triclinic Ce₃CI₅ (space group #2) by r2SCAN+U => Ce 5d electron count per atom (filled states) 2.0, Ce 4f electron count per atom (filled states) 1.2, Ce 4f-band center vs. VBM (occupied states) -1.42 eV, C 2p electron count per atom (filled states) 3.0, I 5p electron count per atom (filled states) 5.2, I 5p-band center vs. VBM (occupied states) -4.03 eV
monoclinic Ti₄Mo₂Si₃C₃ (space group #15) by DFT (r2SCAN) => Ti 3d electron count per atom (filled states) 2.9, occupied Ti 3d band center relative to the Fermi level -2.87 eV, Mo 4d electron count per atom (filled states) 5.2, occupied Mo 4d band center relative to the Fermi level -3.66 eV, Si 3p electron count per atom (filled states) 2.8, occupied Si 3p band center relative to the Fermi level -3.75 eV
monoclinic Pd₅PtSe₁₂ (space group #12) by r2SCAN+rVV10 => Pd 4d electron count per atom (filled states) 8.7, occupied Pd 4d band center relative to the Fermi level -4.25 eV, Pt 5d electron count per atom (filled states) 8.4, occupied Pt 5d band center relative to the Fermi level -4.38 eV, Se 4p electron count per atom (filled states) 4.3, occupied Se 4p band center relative to the Fermi level -3.55 eV
monoclinic LiCl·2H₂O (space group #14) by r2SCAN+rVV10 => O 2p electron count per atom (filled states) 5.0, O 2p-band center vs. VBM (occupied states) -3.61 eV, H 1s electron count per atom (filled states) 0.4, H 1s-band center vs. VBM (occupied states) -6.34 eV, Cl 3p electron count per atom (filled states) 5.7, Cl 3p-band center vs. VBM (occupied states) -0.52 eV
orthorhombic Ba₂AlSb₂ (space group #72) by r2SCAN+rVV10 => Ba 5p electron count per atom (filled states) 6.0, occupied Ba 5p band center relative to the Fermi level -14.57 eV, Al 3p electron count per atom (filled states) 2.0, Sb 5s electron count per atom (filled states) 1.6, occupied Sb 5s band center relative to the Fermi level -9.67 eV, Sb 5p electron count per atom (filled states) 4.4
monoclinic C₁₃H₁₅ClN₂O (space group #4) by r2SCAN+rVV10 => N 2p electron count per atom (filled states) 3.7, N 2p-band center vs. VBM (occupied states) -4.80 eV, Cl 3p electron count per atom (filled states) 5.1, Cl 3p-band center vs. VBM (occupied states) -3.75 eV
cubic MnNiCuZn (space group #216) by DFT (r2SCAN) => Mn 3d electron count per atom (filled states) 5.7, occupied Mn 3d band center relative to the Fermi level -2.98 eV, Ni 3d electron count per atom (filled states) 9.0, occupied Ni 3d band center relative to the Fermi level -1.92 eV, Cu 3d electron count per atom (filled states) 9.8, occupied Cu 3d band center relative to the Fermi level -3.48 eV
Bi12SnO20 (space group I23) by DFT (r2SCAN) => Sn 5p electron count per atom (filled states) 1.0, Sn 5p-band center vs. VBM (occupied states) -3.45 eV, O 2p electron count per atom (filled states) 5.0, O 2p-band center vs. VBM (occupied states) -2.32 eV
Sr2Rh4InSb3 (space group P-4m2) by DFT (r2SCAN) => Rh 4d electron count per atom (filled states) 8.6, occupied Rh 4d band center relative to the Fermi level -2.44 eV, In 5s electron count per atom (filled states) 1.3, occupied In 5s band center relative to the Fermi level -5.96 eV, In 5p electron count per atom (filled states) 2.1, occupied In 5p band center relative to the Fermi level -3.10 eV
triclinic LiCo₂TeO₆ (space group #1) by r2SCAN+U => Co 3d electron count per atom (filled states) 7.0, Co 3d-band center vs. VBM (occupied states) -3.68 eV, Te 5s electron count per atom (filled states) 0.7, Te 5s-band center vs. VBM (occupied states) -10.15 eV, Te 5p electron count per atom (filled states) 1.2, Te 5p-band center vs. VBM (occupied states) -6.07 eV
rhombohedral La₄Y₃MgTe₈ (space group #166) by r2SCAN+rVV10 => Te 5p electron count per atom (filled states) 4.5, occupied Te 5p band center relative to the Fermi level -4.25 eV
monoclinic Ba₃Au₄Sb₂ (space group #12) by r2SCAN+rVV10 => Ba 5p electron count per atom (filled states) 6.0, occupied Ba 5p band center relative to the Fermi level -13.56 eV, Au 5d electron count per atom (filled states) 9.8, occupied Au 5d band center relative to the Fermi level -4.26 eV, Sb 5s electron count per atom (filled states) 1.8, occupied Sb 5s band center relative to the Fermi level -9.06 eV
PtPS (space group Pbcn) by r2SCAN+rVV10 => Pt 5d electron count per atom (filled states) 8.8, Pt 5d-band center vs. VBM (occupied states) -3.05 eV, P 3p electron count per atom (filled states) 3.3, P 3p-band center vs. VBM (occupied states) -4.91 eV, S 3p electron count per atom (filled states) 4.4, S 3p-band center vs. VBM (occupied states) -3.98 eV
rhombohedral Sr₃YFeO₆ (space group #167) by r2SCAN+U => Fe 3d electron count per atom (filled states) 5.7, Fe 3d-band center vs. VBM (occupied states) -5.46 eV, Y 4d electron count per atom (filled states) 1.3, Y 4d-band center vs. VBM (occupied states) -2.52 eV, O 2p electron count per atom (filled states) 5.2, O 2p-band center vs. VBM (occupied states) -1.90 eV
monoclinic Cs₃NaTh₂Se₆ (space group #12) by r2SCAN+rVV10 => Cs 5p electron count per atom (filled states) 6.0, Cs 5p-band center vs. VBM (occupied states) -7.78 eV, Th 6d electron count per atom (filled states) 2.3, Th 5f electron count per atom (filled states) 0.6, Th 5f-band center vs. VBM (occupied states) -0.49 eV, Se 4p electron count per atom (filled states) 4.9
orthorhombic Ta₃GeC (space group #63) by DFT (r2SCAN) => Ta 5d electron count per atom (filled states) 4.0, occupied Ta 5d band center relative to the Fermi level -3.34 eV, Ge 4s electron count per atom (filled states) 1.3, occupied Ge 4s band center relative to the Fermi level -10.30 eV, Ge 4p electron count per atom (filled states) 3.0, occupied Ge 4p band center relative to the Fermi level -4.32 eV